Task: estimate the r²SCAN result for an O atom (bonded to 1 In and 2 Ga; 3.84 Å from the defect) at interstitial H (charge +1; as a hydroxyl; nearest metals Zn at 2.6 Å, Ga at 2.6 Å, Zn at 2.7 Å, In at 2.8 Å and In at 3.2 Å) in amorphous InGaZnO4 quenched at 3 K/ps (remark: such values missed their lab check; a learned potential made the glass; includes a lasting rearrangement of the glass).
Answer: ¹⁷O C_Q 5.75 MHz and asymmetry η_Q of the quadrupole coupling tensor 0.50